Computed values

c-diindium trioxide, substitutional F on the O site adjacent to a missing In atom, charge -1, spin 1/2, on the In site with 6 O at a mean 2.19 Å, about C1 symmetry, nucleus: In with 6 O at 2.08 to 2.22 Å, 2.17 Å from the atom with the most spin by HSE06 (remark: this charge is never the stable one) => ¹¹⁵In nuclear quadrupole coupling constant -178 MHz, EFG asymmetry parameter η 0.31, net unpaired spin inside the atomic Voronoi polyhedron -0.008 electrons, s contribution to the site's PAW-sphere spin magnetisation -0.004 electrons, p-orbital spin population in the atom's PAW sphere -0.007 electrons, d-orbital spin population in the atom's PAW sphere -0.001 electrons
InGaZnO4 (P2/m), interstitial F, Ga and Zn ordered in rows, charge 0, spin 1/2, about Cs symmetry, nucleus: In with 6 O at 2.16 to 2.25 Å, 5.15 Å from the atom with the most spin by DD-PBE0 on HSE06 geometries => ¹¹⁵In nuclear quadrupole coupling constant 207 MHz, net unpaired spin inside the atomic Voronoi polyhedron -0.001 electrons